* 4H-SiC (P6₃mc), Ga–Mg complex (Ga_Si–Mg_Si), lowest-energy configuration for each charge state: DD-r2SCAN (remark: the spin is unsure; not checked against measurements) relaxation volume for q = -1, E_F at the VBM 11.9 Å^3, relaxation volume in charge state -1 with the Fermi level at the conduction band minimum 11.4 Å^3, strain derivative of the defect formation energy, dE_f/dε, for biaxial tension in the (001) plane, q = -1, E_F at the VBM -291 meV/%, strain derivative of the defect formation energy for uniaxial stress along [100] (tensile strain positive), charge state -1, E_F at the VBM, minimum over defect orientations -127 meV/%, strain coefficient of the formation energy (tension positive) for uniaxial loading along [100] with free lateral relaxation, most positive over orientations, charge -1, Fermi level at E_V -109 meV/%
* alpha-Al₂O₃, Ga–O complex (Ga_Al–Oᵢ), lowest-energy configuration for each charge state: DFT (r2SCAN) (remark: not checked against measurements) relaxation volume for q = -2, E_F at the VBM 14.0 Å^3, relaxation volume in charge state -2 with the Fermi level at the conduction band minimum -1.9 Å^3, strain derivative of the defect formation energy, dE_f/dε, for biaxial tension in the (001) plane, q = -2, E_F at the VBM -592 meV/%, strain derivative of the defect formation energy for uniaxial stress along [100] (tensile strain positive), charge state -2, E_F at the VBM, minimum over defect orientations -224 meV/%, strain coefficient of the formation energy (tension positive) for uniaxial loading along [100] with free lateral relaxation, most positive over orientations, charge -2, Fermi level at E_V -193 meV/%
* MgO, Ga–vacancy complex (Ga_Mg–V_Mg), lowest-energy configuration for each charge state: HSEsol (remark: not checked against measurements) relaxation volume for q = +1, E_F at the VBM 0.4 Å^3, relaxation volume in charge state +1 with the Fermi level at the conduction band minimum 10.6 Å^3
* InP, C–P complex (C_P–P_In), lowest-energy configuration for each charge state: DD-r2SCAN relaxation volume for q = -1, E_F at the VBM -26.5 Å^3, relaxation volume in charge state -1 with the Fermi level at the conduction band minimum -40.6 Å^3, strain derivative of the defect formation energy, dE_f/dε, for biaxial tension in the (001) plane, q = -1, E_F at the VBM 107 meV/%, strain derivative of the defect formation energy for uniaxial stress along [110] (tensile strain positive), charge state -1, E_F at the VBM, minimum over defect orientations 51 meV/%, strain coefficient of the formation energy (tension positive) for uniaxial loading along [110] with free lateral relaxation, most positive over orientations, charge -1, Fermi level at E_V 55 meV/%
* m-HfO₂, Lu–Ti complex (Lu_Hf–Ti_Hf), lowest-energy configuration for each charge state: DFT (r2SCAN) (remark: not checked against measurements) relaxation volume for q = -1, E_F at the VBM 1.3 Å^3, relaxation volume in charge state -1 with the Fermi level at the conduction band minimum 0.4 Å^3, strain derivative of the defect formation energy, dE_f/dε, for biaxial tension in the (001) plane, q = -1, E_F at the VBM -5 meV/%, formation energy change per unit tensile strain under [100] uniaxial stress, q = -1, E_F at the valence band maximum -40 meV/%
* GaP, vanadium substitutional on Ga, lowest-energy configuration for each charge state: DFT (r2SCAN) (remark: not checked against measurements) relaxation volume for q = -1, E_F at the VBM 2.7 Å^3, relaxation volume in charge state -1 with the Fermi level at the conduction band minimum 5.8 Å^3, strain derivative of the defect formation energy, dE_f/dε, for biaxial tension in the (001) plane, q = -1, E_F at the VBM -17 meV/%, strain derivative of the defect formation energy for uniaxial stress along [110] (tensile strain positive), charge state -1, E_F at the VBM, minimum over defect orientations -21 meV/%, strain coefficient of the formation energy (tension positive) for uniaxial loading along [110] with free lateral relaxation, most positive over orientations, charge -1, Fermi level at E_V 4 meV/%